orthorhombic Ir5Ti (Cmmm); r²SCAN; ⟨q_Bader⟩(Ti): 1.63 e; ⟨q_Bader⟩(Ir): -0.33 e
monoclinic LiSiF5 (C2/c); r2SCAN shifted to the HSE06 gap; static refractive index n(0): 1.32; optical dielectric constant: 1.73; 589 nm refractive index: 1.32; birefringence Δn at long wavelengths: 0.004; Δn(589 nm): 0.004; Abbe number (νd): 150